DFT results

MACE-MPA-0 (machine-learned potential) run on Mg5Cd3C4 (P-43m) (remark: doubtful: the cell and its end members may not have kept one structure) finished: mixing enthalpy with respect to Fm-3m Mg2C and Fm-3m Cd2C = -19.71 meV per atom